Computed values

trigonal HgCd₂S₂Te (space group P3m1, trigonal); TPSS; theoretical bandgap 0.00 eV
tetragonal In₃CuAs₂S₂ (space group P4̄m2, tetragonal); SevenNet-l3i5 (machine-learned potential); formation energy per atom -0.34 eV/atom